Calculated properties

compound & symmetry & system & functional & result \\
\hline
Pd7Ge & Fm-3m & Sn substituting for Ge, 1 in 4 & SCAN+rVV10 & DOS near E_F (about ±0.4 eV) 1.095 states/eV per atom \\
RhCu5 & P4/mmm & - & HISS & DOS near E_F (about ±0.2 eV) 0.322 states/eV per atom \\